Computed values

- an intermediate of the gas-phase ligand exchange Ir(CH2CHCHCH2)Cp + AlCl3 → Ir(CH2CHCHCH2)Cl + AlCpCl2, singlet, with both the old and the new bonds: ωB97X-D3(BJ) Al-C distance (bond that the reaction forms) 2.05 Å, Al-C Mayer bond order (bond that the reaction forms) 0.90
- the product complex of the gas-phase ligand exchange Al(CH3)2Cl + Al(N(CH3)2)3 → Al(N(CH3)2)(CH3)Cl + Al(N(CH3)2)2(CH3), singlet: ωB97X-D3(BJ) Al-C distance (bond that the reaction breaks) 4.27 Å, Al-C Mayer bond order (bond that the reaction breaks) 0.00, Al-N distance (bond that the reaction breaks) 1.98 Å, Al-N Mayer bond order (bond that the reaction breaks) 0.63, Al-N distance (bond that the reaction forms) 1.94 Å, Al-N Mayer bond order (bond that the reaction forms) 0.67
- transition state of the gas-phase ligand exchange Mo(CH2CHCH2)Cp(CO)2 + Al(CH3)2Cl → MoCpCl(CO)2 + Al(CH2CHCH2)(CH3)2, singlet path, step 1 of 2: ωB97X-D3(BJ) Al-C distance (bond that the reaction forms) 2.46 Å, Al-C Mayer bond order (bond that the reaction forms) 0.42